| Formula | Symmetry | System | Functional | Remark | Result |
|---|---|---|---|---|---|
| corundum (Al₂O₃) | - | point defect Na_Al, charge -1, spin 1/2, about C1 symmetry, nucleus: Na with 6 O at 2.04 to 2.25 Å, part of the defect, 2.1 Å from the atom with the most spin | r2SCAN on HSE06 geometries | the isotropic part lacks core polarization | isotropic ²³Na hyperfine coupling a -4.65 MHz; axial ²³Na hyperfine coupling b (A∥ = a + 2b) 7.04 MHz |
| freestanding ZnO thin film with (0001) orientation and 6 cation layers derived from the wurtzite structure (P63mc) | - | bare | r2SCAN on r2SCAN+rVV10 geometries | not checked against measurements; the relaxation didn't fully converge; unsure, as the film's gap is nearly or fully closed in r2SCAN+rVV10; includes the effect of the field from its faces' net charge; it may have no barrier to the lower form; only metastable | excess energy per surface area (mean of both faces, relative to the crystal) 1.851 J/m²; energy relative to the bulk wurtzite (P63mc) phase 348.1 meV per cation |
| gas-phase silylation reaction MoOF₄ + SiHCl₃ → MoO(SiCl₃)F₃ + HF | - | - | PBE0-D3(BJ)//ωB97X-D3(BJ) (ωB97X-V for some structures) | not checked against measurements | activation enthalpy at 298 K (from separated reactants, singlet path) 183.2 kJ/mol |
| monoclinic HfO2 | P21/c | Mg on Hf's site next to interstitial H, net spin 0 μB at charge +1 and 1 μB at charge 0 | r²SCAN | one charge is never the lowest (negative U); the host also self-traps holes; such energies were too low in their lab check | vertical photoionization energy (hole release from charge +1) 4.34 eV |
| the transition state of the gas-phase ligand exchange Sn(CH3)4 + SiH2Cl2 → Sn(CH3)3Cl + SiH2ClCH3 | - | singlet path | ωB97X-D3(BJ) | - | Si-C distance (forming bond) 2.05 Å; Si-C Mayer bond order (forming bond) 0.74 |
| anatase TiO₂ | I4₁/amd | Y_Ti–Al_Ti center, charge 0, atom: O with 1 O at 1.50 Å, 1 Al at 1.90 Å, 1 Ti at 2.13 Å and 1 Y at 2.28 Å, 1.9 Å from the defect | PBEsol ΔSCF on r2SCAN geometries | such values missed their lab check; less sure, as charge may have moved towards the hole | core-level O 1s binding-energy shift (relative to the perfect crystal) 2.62 eV |
| 8-formula-unit KTaO₃ perovskite supercell with 1 Na substituted for K | - | stress-free, space group Pm-3m, pseudocubic axes a ≤ b ≤ c, single domain at 0 K and fixed strain | LDA | the same calculation in r2SCAN+rVV10 missed its lab check; the soft mode is very sensitive to the pseudopotentials | permittivity between fields of ±1 MV/cm (along c) 137; polarization induced by 1 MV/cm (along c) 12.04 μC/cm²; energy density stored at 1 MV/cm (along c) 5.01 J/cm³ |
| initially bare monoclinic WO3(001), after adsorbing 5.5 HF per nm² | - | 1.08 nm² cell | r2SCAN+rVV10 | - | mean Bader charge before the modification (surface O bonded to 3 H of the added atoms) -0.80 e; mean Bader charge after the modification (surface O bonded to 3 H of the added atoms) -1.22 e |
| amorphous In-Ga-Zn oxide (In:Ga:Zn = 1:4:1) | - | Ga atom (bonded to 4 O; 3.21 Å from the defect) at an O vacancy holding two H (charge +2; as one H on metal and a hydroxyl; the missing O was bonded to 1 In, 1 Ga and 1 Zn; nearest metals Ga at 2.0 Å, In at 2.2 Å, Zn at 2.2 Å, Ga at 3.2 Å and Ga at 3.8 Å) | LAK on r2SCAN geometries | such values missed their lab check; a learned potential made the glass | quadrupole coupling C_Q of ⁷¹Ga 19.0 MHz |
| monoclinic ZrO2 | P21/c | Ga on Zr's site, net spin 3 μB at charge +2 and 2 μB at charge +1 | HSE06 | the same atoms are lower as another defect; such values missed their lab check | effective phonon energy (charge +2, along the +2/+1 configuration coordinate) 34 meV; relaxation energy (charge +1, from the geometry of charge +2) 1.18 eV; Huang Rhys factor (charge +1, from the geometry of charge +2) 28; effective phonon energy (charge +1, along the +2/+1 configuration coordinate) 37 meV; emission width at 0 K (electron capture at charge +2) 0.54 eV |
| N vacancy with added O near the Si₂N₂O/Si(001) interface | - | 0.2 Å into the Si from interface 1 | HISS | one site in one model; not checked against measurements | binding energy (positive if bound) relative to a free O atom (charge 0 before and after) 7.95 eV; binding energy (positive if bound) relative to a free O atom (Fermi level at the CBM of Si) 7.62 eV |
| decomposition of surface-bound SiI₂CH₃ to surface-bound SiICH₃ and I on Si-terminated ZrSi₂(021) (c < a < b) | - | - | rev-vdW-DF2 | not checked against measurements | reaction energy (each species adsorbed separately) -0.82 eV |
| ordered AlSb₀.₅As₀.₅ | P4̄m2 | point defect Pd_Al, an ordered alloy | DD-RSH-CAM | spin-orbit coupling matters here, and is left out; less sure for a partly filled d or f shell; a charge may not be stable | transition level above valence band (-1/-2) 1.32 eV; transition level below conduction band (-1/-2) 0.10 eV |
| dissociation of MoO₂(acac)2* into MoO(acac)2* and O* on Mo(110) predosed with 14.3 Zn per nm² | - | 1.75 nm² cell, acac: acetylacetonate | harmonic transition-state theory on optB88-vdW//rev-vdW-DF2 | the same calculation in rev-vdW-DF2 missed its lab check on clean surfaces' barriers; may be too fast, as any rise to the separated fragments isn't counted | log10 of the forward rate constant in s⁻¹ (200 °C) -1.4; log10 of the forward rate constant in s⁻¹ (300 °C) 0.9; log10 of the forward rate constant in s⁻¹ (400 °C) 2.6; log10 of the reaction probability per collision from the gas (300 °C) -1.3 |
| MgO | Fm-3m | Cr on Mg's site, net spin 2 μB at charge +2 and 3 μB at charge +1 | HISS | the carrier changes its orbital on the way; such barriers missed their lab check, and real ones can be far lower | Marcus capture barrier (hole capture at charge +1) 0.06 eV |
| amorphous In-Ga-Zn-O (In:Ga:Zn = 5:1:6) | - | random O atom, defect-free | r2SCAN with a full core hole | such values missed their lab check; a learned potential made the glass | centroid of the O K-edge absorption (over 528 to 548 eV, with 1 eV broadening, calibrated to ZnO's measured peak, mean over the 10 sites where it's bonded to 3 In and 1 Zn) 538.28 eV; centroid of the O K-edge absorption (over 528 to 548 eV, with 1 eV broadening, calibrated to ZnO's measured peak, mean over the 3 sites where it's bonded to 4 In) 538.34 eV; centroid of the O K-edge absorption (over 528 to 548 eV, with 1 eV broadening, calibrated to ZnO's measured peak, mean over the 5 sites where it's bonded to 1 In, 1 Ga and 2 Zn) 538.51 eV; centroid of the O K-edge absorption (over 528 to 548 eV, with 1 eV broadening, calibrated to ZnO's measured peak, mean over the 3 sites where it's bonded to 1 In and 2 Zn) 538.42 eV; centroid of the O K-edge absorption (over 528 to 548 eV, with 1 eV broadening, calibrated to ZnO's measured peak, mean over the 7 sites where it's bonded to 1 In and 3 Zn) 538.59 eV; centroid of the O K-edge absorption (over 528 to 548 eV, with 1 eV broadening, calibrated to ZnO's measured peak, mean over the 3 sites where it's bonded to 4 Zn) 538.64 eV |
| ordered Hf₀.₅Zr₀.₅O₂ | Pc | V_O–Ga_Hf center, on the O site with 2 Hf + 1 Zr neighbours at a mean 2.11 Å, net spin 1 μB at charge -2 and 0 μB at charge -3 | HISS | it has rearranged away from the named sites | mass-weighted displacement ΔQ between the charge states (-2/-3) 3.30 amu^½ Å; largest displacement of an atom between the charge states (-2/-3) 0.28 Å |
| ZnTe | F-43m | Al on Zn's site, in its lowest form at each charge | DD-r2SCAN | not checked against measurements | isotropic principal value of the elastic dipole (positive if it expands the crystal) (charge +1, Fermi level at the valence band top) 2.1 eV |
| water-induced Hf–N bond breaking at an oxidized hafnium nitride surface under aqueous conditions (cluster model: Hf(OH)₃-NH₂) | - | 3 further explicit waters, in pure water, hydrolysis | LC-ωPBE-D3(BJ)/SMD//B3LYP-D4 | this method missed its lab check; includes the metal's uptake of water; the metal may hold too few waters | Gibbs energy of the reactant complex relative to the separated reactants (25 °C) -122.8 kJ/mol; Gibbs energy of the transition state relative to the separated reactants (Hf-N breaks, 25 °C) -69.7 kJ/mol; Gibbs energy of the product complex relative to the separated reactants (25 °C) -108.2 kJ/mol |
| bare Cu(111) | - | C atom (in C4H10AlO; bonded to 3 H and C; one of 2 alike) of the adsorbed product of the step AlMe2(OiPr) → AlMe(OiPr)* + Me*, coverage 1.14 per nm² | RPBE ΔSCF on r2SCAN+rVV10 geometries | not checked against measurements; the product may have lower forms | core-level C 1s binding-energy shift (relative to C bonded to 3 H and C in gaseous AlMe2(OiPr), after adding the adsorbate-free surface's work function) -0.94 eV |
| rutile GeO₂ | - | V_O–As_Ge center, charge 0, spin 1/2, about Cs symmetry, nucleus: O with 2 Ge at 1.84 to 1.85 Å and 1 As at 2.00 Å, 3.49 Å from the atom with the most spin, mean of 2 alike | HSE06 | this charge is never the stable one | isotropic ¹⁷O hyperfine coupling a -17.9 MHz; axial ¹⁷O hyperfine coupling b (A∥ = a + 2b) -2.81 MHz; quadrupole coupling eQVzz/h of ¹⁷O 7.64 MHz; field-gradient asymmetry η 0.12; net spin on the atom (in its Voronoi cell) 0.017 electrons; net s spin on the atom (in its PAW sphere) 0.002 electrons |
| F-doped 2H-MoS₂ (P63/mmc) with 1% of S sites substituted (3.7×10²⁰ cm⁻³) | - | bulk layered crystal, periodic array of neutral dopants, at the undoped r2SCAN+rVV10 lattice, site symmetry m, no spin-orbit coupling | r2SCAN on r2SCAN+rVV10 geometries | not checked against measurements; another form is close in energy, and other methods may prefer it; other states lie between the host-like edges | calculated gap between the doped cell's filled and empty bands (at the sampled k-points) 0.720 eV |
| WF6 adsorbed on zinc-blende ZnS(110), with one H2S for each top Zn, a third of them split into SH and H | - | coverage 0.82 per nm², intact | r2SCAN+rVV10 | not checked against measurements | adsorption energy (negative if bound) -0.37 eV |
| Mo2C | Pbcn | Cd migration by the vacancy mechanism, on Mo's site, paired with a vacancy of Mo, axes a < c < b | optB86b-vdW on r2SCAN geometries | not checked against measurements | solute-vacancy binding energy (positive if they attract) 0.65 eV |